Calculated properties

(001)-oriented monoclinic HfO2 with an aminated surface of 3.8 NH2 bridges and 3.8 OH bridges per nm², reaction C4H9S* + H* → BuSH at a full inhibitor layer of butanethiol (bound by BuSH + NH2* → C4H9S* + NH3; 3.8 per nm²), 1.06 nm² cell | rev-vdW-DF2//r2SCAN+rVV10 (remark: r2SCAN+rVV10 missed its lab check on layers' densities and losses; the slab has a lower form) | energy of reaction to the adsorbed products: 0.45 eV | overall reaction energy to the desorbed, non-interacting products: 1.53 eV | desorption energy of the gaseous by-product: 1.09 eV
pristine TiN(100), reaction Mo(CO)6 → Mo(CO)5* + CO* at a full inhibitor layer of aniline (bound by aniline → C6H6N* + ½ H2; 4.5 per nm²), less one molecule per cell,, 1.78 nm² cell, gas at 10 Pa | transition-state theory on optB88-vdW//r2SCAN+rVV10 (remark: not checked against measurements; its electronic state is in doubt; the product can fall back, so it assumes a further step that takes 1 s; with estimated vibrations) | log10 of the net rate per site in s⁻¹ at 150 °C, ignoring competing reactions: -17.5 | log10 of the net rate per site in s⁻¹ at 250 °C, ignoring competing reactions: -17.2 | log10 of the net rate per site in s⁻¹ at 350 °C, ignoring competing reactions: -17.0